First-principles data

Calculations on the reaction (CH3)2NNH2* → CH3N(CH2)NH2* + H* on Mo(110) precovered with 10.7 CO per nm² (1.12 nm² cell) with harmonic transition-state theory on optB88-vdW//rev-vdW-DF2 (remark: the same calculation in rev-vdW-DF2 missed its lab check on clean surfaces' barriers; the barrier may be too high, as the path starts above the reactants' lowest state; any barrier to entering the layer is left out; may be too fast, as any rise to the separated fragments isn't counted; further bonds break past the saddle) yield a decadic logarithm of the reactive sticking coefficient at 300 °C in the absence of blocking by the layer of -6.1.

With HSE06+D3(BJ), we obtain for a threefold-coordinated O with a dangling bond (bonded to three Hf) near the a-HfO2/monolayer-MoS2 interface (1.5 Å into the amorphous HfO2 from interface 2) (remark: one site in one model; a metastable level; this method missed its lab check) a 1D configuration coordinate offset ΔQ, charge states 0/-1 of 4.1 amu^½ Å.

With RPBE//rev-vdW-DF2, we obtain for the reaction AlH2(iPr-amd)* → AlH(iPr-amd)* + H* on Al/Cu-terminated η2-CuAl(001) (axes b < c < a) (iPr-amd: N,N'-diisopropylacetamidinate) a forward barrier Ea,fwd, referenced to the adsorbed reactant of 0.91 eV and an apparent activation energy relative to the gas-phase reactant of 0.42 eV.

Calculations on the conversion of cyclo[C(CH3)N(CH3)SiHN(CH3)]* into SiHN(C(CH3)(NCH3))(CH3)* on cobalt(0001) with r2SCAN+rVV10//rev-vdW-DF2 (remark: not checked against measurements) yield a reaction energy E_rxn, non-interacting separate adsorbates of -0.18 eV.

Calculations on defect complex of an oxygen vacancy and an added fluorine atom near the a-Hf0.5Zr0.5O2/a-SiO2 heterointerface (1.2 Å into the amorphous Hf0.5Zr0.5O2 from interface 1) with HSE06 (remark: one site in one model) yield a spin-only total magnetic moment of the supercell, charge state +1 of 0.00 μB, a nearest-neighbour distance of the F atom (F–Hf), q = +1 of 2.104 Å and a net atomic charge on the F atom from IAO population analysis, charge state +1 of -0.47 e.

With r2SCAN+rVV10//rev-vdW-DF2, we obtain for the formation of TiI3* and SiI* from TiI4* and Si* on the Si/Ti-terminated Ti5Si3 (0001) facet (remark: this method puts whole depositions too far uphill; run without spin, with rev-vdW-DF2's change with spin added; the program warned about an electronic state) a reaction energy E_rxn, non-interacting separate adsorbates of -0.81 eV.

Calculations on gaseous La(NEtMe)2(OH) (name: bis(ethylmethylamido)(hydroxo)lanthanum) with ωB97M-V//ωB97X-D3(BJ) (remark: not checked against measurements) yield a vertical IE of 7.11 eV, an adiabatic ionization energy of 6.40 eV, a VEA of 0.12 eV, an adiabatic electron affinity of 0.26 eV and a vertical photodetachment energy of the anion of 0.44 eV.

With HSE06-D3(BJ)//r2SCAN+rVV10, we obtain for the etch step *OH + *OH → *O + H2O(g) (H2O forming from OH and a neighbouring OH; once the site has reacted with 2 HCl) on bare amorphous Al2O3 (at a site with one O that starts bonded to H at 0.97, Al at 1.85, Al at 1.88 and Al at 2.40 Å, whose 0.97 Å bond breaks, 1.11 nm² cell) (remark: not checked against measurements; a higher saddle may lie on the way; includes a rearrangement after desorption; one patch of a glass that a learned potential made; the initial surface may have a lower form) a max(E_later − E_earlier) over all pairs of states on the reaction pathway, desorption included of 1.91 eV.

Calculations on cobalt interstitial in amorphous As2Se3 (charge 0, mean over cells' lowest sites) with DD-PBE0 on r2SCAN geometries (remark: not checked against measurements; a learned potential made the glass; the guest binds to a flaw of the glass in some cells) yield a dissolution energy with respect to a free Co atom of -4.36 eV.

Calculations on the HfN(100) surface step HfNI3(a) → HfI3(a) + N(a) (Hf/N-terminated face) with RPBE//rev-vdW-DF2 (remark: further bonds break past the saddle) yield a forward barrier Ea,fwd, referenced to the adsorbed reactant of 3.34 eV.

Calculations on a Zn atom (bonded to 4 O; 2.99 Å from the defect) at interstitial H (charge +1; as a hydroxyl; nearest metals Ga at 2.5 Å, In at 2.6 Å, In at 2.7 Å, Ga at 2.9 Å and Zn at 3.0 Å) in amorphous indium gallium zinc oxide with an atomic ratio of In:Ga:Zn = 1:1:2 with r2SCAN (remark: such values missed their lab check; a learned potential made the glass) yield a ⁶⁷Zn NMR quadrupolar coupling parameter C_Q of -11.3 MHz and an asymmetry parameter of the nuclear quadrupole interaction of 0.83.

With r2SCAN+rVV10, we obtain for the reaction Si-CH3 + H2S → Si-SH + CH4 of one molecule with one Si-CH3 bond in hydrogenated amorphous silicon carbide (SiC:H) with 42% H (modelled as Si40C44H60) (at one 1.89 Å bond picked as typical, with the attacked Si bonded to 4 C, and the leaving C to 3 H and 1 Si at angles of 111°, 111° and 112° to the bond) (remark: this method missed its lab check on reaction energies; the glass is a bond-switching model) a reaction energy (relative to the gas-phase molecule and pristine glass, by-product in the gas phase, negative if exothermic) of -0.89 eV.

With HSE06, we obtain for oxygen vacancy near the SiO2/GaN(1-100) interface (1.5 Å into the amorphous SiO2 from interface 1, at a site bonded to 2 Si) (remark: one site in one model; shallow levels aren't counted; the defect moves or rebonds away from this site) an equilibrium charge state with EF = E_VBM of GaN of 2 e and a q(EF = E_CBM), GaN of 0.00 e.

With r2SCAN+rVV10, we obtain for Hf0.75Zr0.25O2 (polar orthorhombic Pca2₁) doped with Mg on 3.12% of the cation sublattice and charge-balanced by vacancies on 1.56% of O sites (stress-free, one quasi-random Hf23Zr8MgO63 cell, single domain, axis 1 the long one and 3 along the polarization as counted from fluorite) (remark: not checked against measurements) a stiffness tensor element c11 of 384 GPa, a stiffness tensor element c22 of 397 GPa, a stiffness tensor element c33 of 396 GPa, a stiffness tensor element c23 of 130 GPa, a stiffness tensor element c13 of 115 GPa and a stiffness tensor element c12 of 149 GPa.

With HSE06, we obtain for a nearest-neighbor Mg_C–O_C pair in cubic diamond (C) (charge -1, spin 1/2, about Cs symmetry, nucleus: C with 3 C at 1.48 to 1.50 Å and 1 Mg at 2.55 Å, with the most spin) a ¹³C hyperfine tensor eigenvalue with the smallest absolute value of 74.0 MHz, a principal ¹³C hyperfine coupling constant of intermediate magnitude of 74.6 MHz, an A(¹³C) principal value (largest in magnitude) of 308 MHz and a core-polarization contribution to the ¹³C isotropic hyperfine coupling constant of -93.2 MHz.

Calculations on the gas-phase protolysis NbH3Cp2 + CH3OH → NbH3(CH3O)Cp + CpH with r2SCAN-D4//ωB97X-D3(BJ) (remark: the same calculation in ωB97M-V missed its lab check on transition metals' reaction enthalpies) yield an enthalpy of reaction at 298 K of 84.8 kJ mol⁻¹.

With r2SCAN on r2SCAN+rVV10 geometries, we obtain for a surface N atom (bonded to H and 3 Ga; level with the adsorbate-free surface's top heavy atom) beside reacted HCOOH (split into CHO2 (on Ga) and H (on N)) on bare GaN(10-10) (coverage 1.01 per nm²) (remark: other products may be lower) an initial-state Bader charge of N (no core hole) of -1.50 e and a Bader charge of N with the core hole (hole charge included) of -1.33 e.

With HSE06 on r2SCAN geometries, we obtain for an O atom (bonded to 3 Ga; 2.96 Å from the defect) at an O vacancy (charge 0; the missing O was bonded to 3 Ga; nearest metals Ga at 1.4 Å, Ga at 1.7 Å, Ga at 2.4 Å, Ga at 3.5 Å and In at 3.6 Å) in amorphous indium gallium zinc oxide with an atomic ratio of In:Ga:Zn = 1:4:1 (remark: such values missed their lab check; a learned potential made the glass) a ¹⁷O quadrupole coupling C_Q (eQV_zz/h) of 5.22 MHz.

With rev-vdW-DF2 with HSE06 band edges, we obtain for Re_Sr in cubic SrTiO3 in #221 (with the pure elements as reservoirs) (remark: not checked against measurements) a formation energy ΔEf with the Fermi level at the center of the bandgap of 4.31 eV and a stable charge state q at midgap EF of 4 e.

With ωB97X-D3(BJ), we obtain for the gas-phase reaction Hf(MeCp)2(CH3)2 + SiH(NH2)3 → HfH(MeCp)2(CH3) + Si(CH3)(NH2)3 (second reactant: a molecular model of a hydride on nitride; surface modeled: silicon nitride) a r(Hf–H) for the bond formed in the first product of 1.86 Å, a Mayer bond order of the new Hf-H bond in the first product of 0.96, a partial atomic charge (Hirshfeld) on Hf in product 1 of 0.47 e, a Si-C bond length in the second product (bond formed by the reaction) of 1.87 Å, a Mayer bond index for the Si-C bond formed in the second product of 1.12 and a Hirshfeld charge of the silicon atom in the second product of 0.45 e.

Calculations on a single chromium adatom at the B-type step edge, with its triangular microfacet, on gold (111) with r2SCAN+rVV10 yield a closest Au contact distance at the base of the step of 2.62 Å, an AIM atomic charge at the step's foot of 0.86 e and an absolute Hirshfeld spin moment at the foot of the step of 4.30 μB.

With RPBE on rescaled r2SCAN geometries, we obtain for interstitial Cl (Cl_i) diffusion in tetragonal Ti2CN in #141 (at rest Cl takes a site of C and pushes that atom out) (remark: not checked against measurements; the lowest interstitial has a host atom off its site, which may take a high barrier to reach; in the undisturbed crystal it would dissolve less, bind to vacancies much more strongly and perhaps move faster; the small cell strains the interstitial, raising its energy; the small cell strains the saddle, raising its energy; a lower path may have been missed; reaching this path from the most stable site may cost more) a 3D migration energy barrier Em without zero-point correction of 4.15 eV and a 3D diffusion barrier with r2SCAN zero-point correction of 4.15 eV.

Calculations on a Ga atom (bonded to 6 O; 2.66 Å from the defect) at interstitial H (charge -1; as a hydroxyl; nearest metals Ga at 2.4 Å, Ga at 2.7 Å, In at 2.7 Å, Ga at 2.8 Å and In at 3.2 Å) in In-Ga-O in the amorphous phase (In:Ga at. ratio 1:5) with LAK on r2SCAN geometries (remark: such values missed their lab check; a learned potential made the glass; it may ionize in a larger cell; metals trap two of the electrons, and in HSE06 such forms are almost never as stable as charge +1) yield a ⁷¹Ga QCC (C_Q) of 30.8 MHz.

With HSE06 on r2SCAN geometries, we obtain for an O atom (bonded to 1 In, 1 Ga and 2 Zn; 3.66 Å from the defect) at interstitial H (charge -1; as a hydroxyl; nearest metals Zn at 2.5 Å, Zn at 2.5 Å, Zn at 2.5 Å, Zn at 2.8 Å and Ga at 3.2 Å) in amorphous indium gallium zinc oxide with an atomic ratio of In:Ga:Zn = 1:1:4 (remark: such values missed their lab check; a learned potential made the glass; it may ionize in a larger cell; metals trap two of the electrons, and in HSE06 such forms are almost never as stable as charge +1) a ¹⁷O quadrupole coupling C_Q (eQV_zz/h) of 4.17 MHz.

With r2SCAN, we obtain for a Zn atom (neighbours O at 1.98, 1.98 and 2.00 Å; H at 1.62 Å; nearest metal Zn at 2.71 Å; 1.62 Å from the defect) at an O vacancy with one H 2.9 Å away (charge 0; as H on metal; the missing O was bonded to 3 In; the metals nearest to the vacant site are In at 2.1 Å, In at 2.5 Å, In at 2.6 Å, Ga at 2.7 Å and Ga at 3.1 Å) in amorphous indium gallium zinc oxide with an atomic ratio of In:Ga:Zn = 2:1:3 (remark: a learned potential made the glass; the structure isn't a minimum in HSE06; it may ionize in a larger cell; this form is never the stable one in HSE06) a s-orbital spin population in the atom's PAW sphere of 0.002 electrons, an on-site p spin magnetisation within the PAW radius of 0.005 electrons and a d component of the site-projected spin magnetisation (PAW sphere) of 0.002 electrons.

Calculations on a surface Zr atom (bonded to 6 O, and to Cl of the adsorbate; 1.4 Å below the adsorbate-free surface's top heavy atom; one of 3 alike) beside intact adsorbed Si2Cl6 on clean m-ZrO2(-111) (coverage 0.75 per nm²) with PBEsol ΔSCF on r2SCAN+rVV10 geometries (remark: its lab check passed, but had no case like this; at best metastable, as a reacted form is lower; less sure for a transition metal in a compound) yield an EB(Zr 3d5/2) − EB(substrate Zr 3d5/2) of 0.05 eV.

With r2SCAN on HSE06 geometries, we obtain for Bi_Y in C-type Y2O3 (charge -1, spin 1/2, on the Y site with 6 O at a mean 2.28 Å, about C3 symmetry, nucleus: O with 3 Y at 2.19 to 2.28 Å, 2.61 Å from the atom with the most spin, mean of 3 alike) (remark: this charge is never the stable one; in a test radical the isotropic part was over 25% off the all-electron value) an a_iso(¹⁷O) of -34.0 MHz and a ¹⁷O anisotropic hfi parameter (A∥ − a)/2 of -5.67 MHz.

Calculations on one impact of a neutral 25 eV Ar atom on (0001) surface of α-quartz SiO2 with 9.7 geminal silanols per nm², after 6.3 OH/nm² have been substituted by F (incident along the normal, on a line that passes 0.42 Å from F at the top and 1.70 Å from H 0.1 Å below the top, slab at 0 K) with r2SCAN+rVV10 on r2SCAN geometries (remark: not checked against measurements; one trajectory, not a mean) yield a ΔE from the pre-impact slab and free projectile to the relaxed slab and everything that left it, at rest of 3.81 eV.

Calculations on La-doped tetragonal (P42/nmc) Hf0.25Zr0.75O2 with La on 6.25% of cation sites and compensating vacancies on 1.56% of O sites (stress-free, one quasi-random Zr23Hf7La2O63 cell) with r2SCAN+rVV10 (remark: not checked against measurements) yield an orientationally averaged ε∞ of 4.97.

Calculations on a free-standing 0.78 nm thick (111) film of cubic OsAl in #221 (9 atomic layers, both faces Al-terminated, 300 K, current along [10-1], by projection on atomic spheres) with r2SCAN yield a relative contribution of atomic layer 1 from the top (aluminum) to the ballistic conductance of 2.6 %, a relative contribution of atomic layer 2 from the top (osmium) to the ballistic conductance of 25.6 %, a relative contribution of atomic layer 3 from the top (aluminum) to the ballistic conductance of 1.1 %, a relative contribution of atomic layer 4 from the top (osmium) to the ballistic conductance of 20.4 % and a relative contribution of atomic layer 5 from the top (aluminum) to the ballistic conductance of 0.5 %.

With B3LYP-D4/C-PCM, we obtain for HF2⁻-mediated Sn–O bond cleavage in the Sn(OH)3-OSi(OH)3 cluster model of tin silicate in aqueous solution (3 further explicit waters, etchant at 1 mol/L, a path on which the metal first binds the new group) (remark: this method missed its lab check; the metal has fewer neighbors than in many solids, so may react far more easily than its film; the metal may hold too few waters; ωB97M-V's barriers on metals are below measured ones; forms with a further bridge, which can be much lower, were left out) a ΔG(lower → upper point) at T = 25 °C using the barrier-determining pair from ωB97M-V of 41.4 kJ mol⁻¹.

With RPBE, we obtain for Rh-site Nb at the [1-10] symmetric tilt Σ3 (112) grain boundary in CsCl-type RhAl (one solute atom per 0.87 nm²) (remark: not checked against measurements) a change in Griffith work of interfacial separation per solute atom (Rice-Wang, negative if embrittling), solute at the energetically preferred site on either fracture surface of 0.33 eV.